Simulation summary

| Crystal | Space group | Functional | Volume per atom [Å³/atom] |
|---|---|---|---|
| double perovskite Cs2AgInBr6 | Fm-3m, #225 | r²SCAN+rVV10 | 33 |